Calculations on KPO3 (Pnma) with HSE06 yield a magnetization M of 0.00 Bohr magnetons per atom.
With r2SCAN, we obtain for MoSi35C36 (P3m1) a magnetization M of 0.00 Bohr magnetons per atom.
With r²SCAN+rVV10, we obtain for Ti2AlSi3 (Amm2) a magnetization M of 0.00 Bohr magnetons per atom.
Calculations on AgCuHgSnTe4 (I-4) with r²SCANh yield a magnetization M of 0.00 Bohr magnetons per atom.
With r2SCAN, we obtain for Co23Rh24IrAs24 (Pm) a magnetization M of 0.28 Bohr magnetons per atom.
Calculations on Sb2O3 (Fd-3m) with HSE06 yield a magnetization M of 0.00 Bohr magnetons per atom.
Calculations on Ag2HgSnS4 (I-42m) with HSE06+D3 yield a magnetization M of 0.00 Bohr magnetons per atom.
Calculations on ScAl2Ge (I4/mmm) with r2SCAN yield a magnetization M of 0.00 Bohr magnetons per atom.
Calculations on Ca3AsP2 (P-62m) with r2SCAN yield a magnetization M of 0.00 Bohr magnetons per atom.
With r2SCAN, we obtain for ThRh2In (P63/mmc) a magnetization M of 0.00 Bohr magnetons per atom.
Calculations on Ca12BiFe4Al3Zr8Si4O48 (C2) with r²SCAN+U yield a magnetization M of 0.00 Bohr magnetons per atom.
With r²SCAN+U, we obtain for Cu16In7HfO32 (C2) (remark: the magnetic order is undecided) a magnetization M of 0.16 Bohr magnetons per atom.
Calculations on AgMo2SbO8 (C2/m) with r²SCAN+rVV10 yield a magnetization M of 0.00 Bohr magnetons per atom.
With r2SCAN, we obtain for kesterite-type Cu2MgSnSe4 a magnetization M of 0.00 Bohr magnetons per atom.
With r2SCAN, we obtain for Ag8Al7MoO16 (P-3m1) a magnetization M of 0.00 Bohr magnetons per atom.
With r2SCAN, we obtain for Mg2Rh3In (Cmmm) a magnetization M of 0.00 Bohr magnetons per atom.
Calculations on NdCo9Si2 (I41/amd) with r2SCAN (remark: 4f moments left out) yield a magnetization M of 1.07 Bohr magnetons per atom. Experimentally, it has a saturation moment per atom of 0.925 μB (BaCd11-derived tetragonal, 4.2 K).
Calculations on Na4HfSe4 (P42/nmc) with r²SCAN+rVV10 yield a magnetization M of 0.00 Bohr magnetons per atom.
Calculations on cubic ScF3 with r2SCAN yield a magnetization M of 0.00 Bohr magnetons per atom.
Calculations on YZr2Sn (Cmcm) with r²SCAN+rVV10 yield a magnetization M of 0.00 Bohr magnetons per atom.
With r2SCAN, we obtain for CoBe3 (I4/mmm) (remark: the magnetic order is undecided) a magnetization M of 0.12 Bohr magnetons per atom.
Calculations on YMoB4 (Pbam) with r2SCAN yield a magnetization M of 0.00 Bohr magnetons per atom.
With r²SCAN+rVV10, we obtain for Sm2Te3 (Immm) (remark: 4f moments left out) a magnetization M of 0.00 Bohr magnetons per atom.
With r²SCAN+rVV10, we obtain for Nb2NiSe4 (P-3m1) (remark: the magnetic order is undecided) a magnetization M of 0.24 Bohr magnetons per atom.